According to r²SCAN, InTiNbO6 in P-31c has a mean Bader charge on indium atoms of 2.07 e, a mean Bader charge on titanium atoms of 2.34 e, a mean Bader charge on niobium atoms of 2.87 e and a mean Bader charge on oxygen atoms of -1.21 e.
At the r2SCAN+rVV10 level, C4H6N8O8 in P21 shows a mean Bader charge on carbon atoms of 0.71 e, a mean Bader charge on hydrogen atoms of 0.16 e, a mean Bader charge on oxygen atoms of -0.48 e and a mean Bader charge on nitrogen atoms of 0.01 e.
According to r²SCAN, Pd8Mn2Ti in C2/m has a mean Bader charge on titanium atoms of 1.60 e, a mean Bader charge on manganese atoms of 0.88 e and a mean Bader charge on palladium atoms of -0.42 e.
At the r²SCAN level, MoNbZr2C4 in R3m shows a mean Bader charge on zirconium atoms of 1.99 e, a mean Bader charge on niobium atoms of 1.88 e, a mean Bader charge on molybdenum atoms of 1.48 e and a mean Bader charge on carbon atoms of -1.83 e.